Simulation summary

- 4H-tin disulfide, Te_Sn, 1 in 18: r2SCAN+rVV10 substitution energy 1.89 eV
- Pb7Se5Te2 in C2/m, monoclinic, In_Pb (site 1 of 4), 1 in 21: PBEsol substitution energy 0.55 eV
- HfRh4Ga3 in P4/mmm, Zn substituting for Ga (site 2 of 3), 1 in 12: r2SCAN+SOC (remark: doubtful: it includes the strain energy of another functional's geometry) substitution energy 0.04 eV
- Ti5Ge3 in P63/mcm, W substituting for Ti (8-fold site), 1 in 20: PBEsol substitution energy 1.03 eV
- CeFe2P2 in I4/mmm, Li substituting for Ce, 1 in 5: HSE06 (remark: doubtful: it includes the strain energy of another functional's geometry) substitution energy 2.91 eV
- Zr2Co in I4/mcm, Sc substituting for Zr, 1 in 16: PBEsol substitution energy 0.14 eV
- Ruddlesden–Popper Sr3Ti2O7 in I4/mmm, tetragonal, Se_O (site 1 of 3), 1 in 28: HSE06 substitution energy 5.35 eV
- wurtzite gallium nitride, Co_Ga, 1 in 18: r2SCAN+rVV10 (remark: doubtful: the run may have ended in a false, metastable or unconverged electronic or spin state) substitution energy 2.92 eV
- CoNi7Si2Ge2 in Pm, monoclinic, Ga_Si (next to 10 Ni), 1 in 4: PBEsol substitution energy 0.62 eV
- Ba2Sc2O5 in Pbam, orthorhombic, Pb_Ba, 1 in 8: rVV10 (remark: doubtful: it includes the strain energy of another functional's geometry) substitution energy 3.82 eV
- SrNbNO2 in Ima2, orthorhombic, S_N, 1 in 6: r2SCAN+D3(BJ) substitution energy 0.66 eV
- TaVGe in P-62m, Cr substituting for V, 1 in 9: PBEsol substitution energy 0.42 eV
- ordered Ge0.5Si2.5C in P3m1, trigonal, N_C (next to 4 Si), 1 in 8: PBEsol substitution energy -0.30 eV
- Y2Rh3Au in R-3m, rhombohedral, Ni_Au, 1 in 4: PBEsol substitution energy 0.11 eV
- Hf3Ta4C7 in Cm, monoclinic, N_C (site 6 of 7), 1 in 21: HSE06 (remark: doubtful: it includes the strain energy of another functional's geometry) substitution energy -1.16 eV
- Ir5Sn7 in I4mm, tetragonal, Al_Sn (site 2 of 3), 1 in 21: PET-MAD-S 1.6 (machine-learned potential) substitution energy -0.62 eV
- Cd5Zn2Se7 in Cm, S substituting for Se (site 1 of 7), 1 in 21: LDA (remark: doubtful: it includes the strain energy of another functional's geometry) substitution energy -0.31 eV
- La2Pd3AgP4 in C222, orthorhombic, Pt_Pd (4-fold site), 1 in 9: PBEsol substitution energy 0.11 eV
- Pt6Cu5 in P1, Co substituting for Cu (site 4 of 5), 1 in 15: MACE-MPA-0 (machine-learned potential) substitution energy 0.38 eV
- Ti2V3C4 in C2/m, monoclinic, Cr_V (5-fold site), 1 in 9: HSE06 substitution energy 2.34 eV
- NbAu2 in P6/mmm, hexagonal, Pd_Nb, 1 in 9: r2SCAN (remark: doubtful) substitution energy 0.88 eV
- K2NiF4-type Ba2ZrO4, Sr_Zr, 1 in 5: PBEsol (remark: doubtful) substitution energy 7.97 eV
- ZrAu2Ga in Fm-3m, cubic, Cd_Au, 1 in 16: PET-OMat-S (machine-learned potential) substitution energy 0.87 eV
- NbS in P-3m1, Pd substituting for Nb, 1 in 18: PBEsol substitution energy 1.42 eV
- 1T-titanium disulfide, I_S, 1 in 18: r2SCAN+SOC (remark: doubtful: it includes the strain energy of another functional's geometry) substitution energy 0.44 eV
- Li2AuSn2 in Fddd, Ag substituting for Au, 1 in 6: r2SCAN substitution energy 0.75 eV
- WMo2Cr in F-43m, cubic, Sb_Cr, 1 in 8: PBEsol (remark: doubtful) substitution energy 1.24 eV
- Cu2SnTe3 in Cm, monoclinic, Au_Cu, 1 in 10: PBEsol substitution energy 0.19 eV
- cubic perovskite strontium ferrate(IV) in Pm-3m, cubic, Ru_Sr, 1 in 8: r2SCAN (remark: doubtful) substitution energy 7.02 eV
- MoAl5 in R-3c, rhombohedral, As_Al (next to 9 Al and 3 Mo), 1 in 40: PBEsol substitution energy 0.91 eV
- TiTa3Co8 in P-4m2, V substituting for Ta (next to 12 Co and 4 Ta), 1 in 6: r2SCAN substitution energy -0.04 eV
- Sc2Ir5P2 in P4/mmm, tetragonal, Au_Ir (14-fold site), 1 in 20: r2SCAN substitution energy -0.01 eV